Computed values

Crystal	Space group	Theory	Result
AlTa2W5	Pm	HSE03	computed band gap 0.0 eV
Co2PtAl4	Imm2	vdW-DF-cx	density of states within about 0.2 eV of the Fermi level 0.490 states/eV per atom